DFT results

bare Ru(0001) surface, surface Ru atom (bonded to 9 Ru, and to Cl of the adsorbate; level with the adsorbate-free surface's top heavy atom; one of 11 alike) beside reacted SnCl4 (split into Sn (on Ru) and 4 × Cl (on Ru)), coverage 0.99 per nm² | RPBE ΔSCF on r2SCAN+rVV10 geometries (remark: its lab check passed, but had no case like this; other products may be lower) | Ru 3d5/2 core-electron binding energy (CEBE) from EF on a scale anchored to one measured line 279.76 eV | binding energy offset of the ruthenium 3d5/2 photoemission peak from the substrate's own peak -0.24 eV